First-principles data

At the r²SCAN level, Ru6ZnAl5 (space group Immm) shows a Ru 4d electron count per atom (filled states) of 7.6, an occupied Ru 4d band center relative to the Fermi level of -2.10 eV, a Zn 3d electron count per atom (filled states) of 9.9, an occupied Zn 3d band center relative to the Fermi level of -7.02 eV, an Al 3p electron count per atom (filled states) of 2.0 and an occupied Al 3p band center relative to the Fermi level of -3.67 eV.